Computed values

According to DFT (r2SCAN), Ni6InSb (Pmm2, no. 25) has a reflectance (450 nm) of 44 %, a reflectance (550 nm) of 55 %, a reflectance (633 nm) of 60 % and a reflectance (650 nm) of 60 %.